Calculated properties

We ran r2SCAN+rVV10 on a Cr adatom on Ta(110) and found that its distance to the closest Ta atom at the transition state for the easiest surface hop is 2.65 angstrom, its z_TS − z_top(clean) for the lowest-barrier hop is 2.15 angstrom, its Bader charge at the saddle point for the most favorable hop is 0.09 e and its magnitude of the Hirshfeld atomic spin population N↑ − N↓ of the adatom at the easiest hop's saddle point is 4.22 μB.